Computed values

1. CO2 at Al-terminated ZrAl3(110) (D0₂₃ phase): optB88-vdW//rev-vdW-DF2 (remark: the same calculation in rev-vdW-DF2 missed its lab check on binding energies) harmonic free energy of adsorption at 10 Pa (200 °C) 0.09 eV, harmonic free energy of adsorption at 10 Pa (300 °C) 0.34 eV, harmonic free energy of adsorption at 10 Pa (400 °C) 0.58 eV